compound, space group, system, method, WF [eV]
Ge₃LaV (112̄0), P6₃/mmc, -, DFT (PBEsol), 4.32
L11 AgPd (101̄4), -, -, DFT (r2SCAN), 4.73
Co₃In₂Sn₂ (011), Immm, -, DFT (r2SCAN), 4.46
B₂C₂Ca (001), I4/mcm, -, DFT (r2SCAN), 1.30
Au₂Rb₆Se (0001), R3̄m, -, r2SCAN+rVV10, 2.31
Tl-1201 (TlSr2CuO5), P4/mmm, (111) surface, DFT (r2SCAN), 4.20
Sc2TiN3, C2/m, (131) surface, DFT (r2SCAN), 2.40
B₆Mo₂V₃ (101), Cmmm, -, DFT (r2SCAN), 4.65
Sn₄Zr₅ (303̄4), P6₃/mcm, -, DFT (r2SCAN), 4.07
Ir4CuGa3, I4/mmm, (100) surface, DFT (r2SCAN), 5.10
Bi₃CuZr₅ (213̄0), P6₃/mcm, -, DFT (r2SCAN), 3.92
Fe₂Pt (110), I4/mmm, -, DFT (r2SCAN), 4.83
Al₂Co₃Ge₂ (010), Immm, -, DFT (r2SCAN), 4.62
In₂NdRh (170), Cmcm, -, DFT (r2SCAN), 3.51
P₄Pd₄Ti₅ (231), I4/m, -, DFT (r2SCAN), 4.35
AuMg₄Rh₃ (114), I4/mmm, -, DFT (r2SCAN), 4.22